First-principles data

With r²SCAN+rVV10, we obtain for rhombohedral TlBiS2 in R3m a magnetic moment of 0.00 μ_B/atom.

With HSE06, we obtain for monoclinic Rb3GaO3 in C2/m (remark: without LO-TO splitting) a highest-frequency Γ mode without LO–TO splitting of 635 1/cm.

Calculations on rhombohedral Mg2AuAl3 in R-3m with r2SCAN yield a width of the energy window where the principal components of Re ε differ in sign of 0.00 eV, a chroma of 4, a perceptual lightness L* of 89, a CIELAB a* of 4, a b* value of 0.00 and a minimum plasma frequency over polarization directions of 6.44 eV.

With r2SCAN, we obtain for monoclinic Ac3Cu2Ge4 in C2/m a magnetic moment of 0.00 μ_B/atom.

With PBEsol, we obtain for trigonal Li2SrMg2Pt in P-3m1 a lowest optical phonon frequency at Γ of 25 1/cm, a highest Γ-point phonon frequency without LO–TO splitting of 383 1/cm and an in-phase vibration frequency of Sr and its periodic replicas of 53 1/cm.

With rev-vdW-DF2, we obtain for orthorhombic Ra2SbTe2F3 in Aem2 an average volume per atom of 28.4 Å³/atom.

With r2SCAN, we obtain for RbIO3 in Cc a theoretical density of 4.33 g/cc, an energy above the convex hull of competing phases of 60 meV/atom and a cohesive energy of 3.05 eV per atom. Experimentally, RbIO3 (R3m) has a density of 4.56 g/cm³.

With PBEsol, we obtain for Mg2PtSi in P63/mmc a twice the first moment of the Eliashberg function α²F(ω) of 150 meV² and an ωln of 17.2 meV.

With r2SCAN, we obtain for orthorhombic K2Se3 in Cmc21 an electron effective mass m* of 0.51 m_e.

With HSE06, we obtain for cubic K3TlF4 in Pm-3m an average volume per atom of 20.3 Å³/atom.

With HSE06, we obtain for orthorhombic VO in Pmmn a calculated lowest direct bandgap of 3.56 eV.

Calculations on monoclinic RePS in P21/c with r2SCAN yield an enthalpy of formation of -0.45 eV per atom.